Computed values

formula	symmetry	system	functional	remark	result
single Rh adatom on α-cristobalite SiO2(101) with 4.9 Si-CH3 per nm²	-	unreacted adsorbed state	r²SCAN+rVV10	this method missed its lab check; an atom lies within the surface	binding energy against the free atom (positive if bound) 1.56 eV
AlN(0001) with 3/4 ML NH$_{2}$ and 1/4 ML NH$_{3}$ on the top-layer Al atoms	-	reaction N-H* + Ru(EtCp)2 → N-Ru(EtCp)* + EtCpH (Ru(EtCp)2 = bis(ethylcyclopentadienyl)ruthenium), surface cell area 1.00 nm²	optB88-vdW//r²SCAN+rVV10	not checked against measurements; the gaseous product is hardly bound there; the polar slab has an unscreened field	reaction energy (from the separated reactants to the adsorbed products) 2.28 eV
C	Fd-3m	Fe on C's site, net spin 1 μB at charge +1 and 0 μB at charge 0	r²SCAN	one charge would lose its carrier to a band; such energies were too low in their lab check	vertical emission energy if radiative (electron capture at charge +1) 4.34 eV
interstitial H in non-crystalline In-Ga oxide of metal ratio In:Ga = 1:2	-	averaged over sites	HISS	a learned potential made the glass; not checked against measurements; leaves out levels buried in the valence band, so may be too shallow; some of its traps are shallow in r2SCAN, and may ionise in a larger cell	filled Kohn-Sham defect level relative to the conduction band minimum (charge -1, as a hydroxyl beside two trapped electrons) -1.85 eV
dissociation of adsorbed CH$_{3}$NCH$_{2}$ into adsorbed CH$_{2}$NCH$_{2}$ and H on the Ni/Si-terminated NiSi(111) surface	-	-	r²SCAN+rVV10//rev-vdW-DF2	the same calculation in rev-vdW-DF2 missed its lab check	activation barrier from the adsorbed reactant 1.10 eV; energy of the transition state relative to the gas-phase reactant -1.65 eV
m-HfO$_{2}$	-	vacancy on O's site, threefold-coordinated O site, +2 charge state, free-carrier scattering neglected, directionally averaged	PBEsol (partly with r²SCAN force constants) + T-matrix and Boltzmann transport	the same calculation in r2SCAN missed its lab check on dopants that give free carriers; the defect's scattering is probably a little low; the host's anharmonic force constants fit less well than usual; a lower structure may have been missed; this charge state may not be the stable one	lattice thermal conductivity at 300 K (1e17 defects/cm³) 13.1 W/(m K); lattice thermal conductivity at 300 K (1e18 defects/cm³) 13.1 W/(m K); lattice thermal conductivity at 300 K (1e19 defects/cm³) 12.8 W/(m K); lattice thermal conductivity at 300 K (1e20 defects/cm³) 10.8 W/(m K); lattice thermal conductivity at 300 K (1e21 defects/cm³) 5.94 W/(m K)
Pt$_{3}$Sb$_{2}$	Ibam, no. 72	r²SCAN geometry, c < a < b setting	r²SCAN + Boltzmann transport with a constant mean free path	this method missed its lab check; the mean Hall coefficient's sign depends on the scattering that is assumed; the bands' parts of the mean Hall coefficient nearly cancel, so unequal scattering could change even its sign	ordinary weak-field Hall coefficient at 295 K (negative if electron-like) (field along a) -0.731 ×10⁻¹⁰ m³/C; ordinary weak-field Hall coefficient at 295 K (negative if electron-like) (field along b) -1.15 ×10⁻¹⁰ m³/C; ordinary weak-field Hall coefficient at 295 K (negative if electron-like) (field along c) -2.22 ×10⁻¹⁰ m³/C; ordinary weak-field Hall coefficient at 295 K (negative if electron-like) (averaged over directions) -1.36 ×10⁻¹⁰ m³/C
Cl substituting for Al at the coincidence interface of Al-terminated θ-CuAl2(001) with two sheets of graphene	-	one solute atom per 1.08 nm², matched at 3:20 surface cells, rotated by 15°, graphene strained by 3.5% and -0.4%	r²SCAN+rVV10	not checked against measurements; an idealized interface, with no sites tried inside the graphene; the solute relaxes over 1 Å off that site	segregation energy from a substitutional site in bulk CuAl2 (negative if bound) (most stable site) -2.19 eV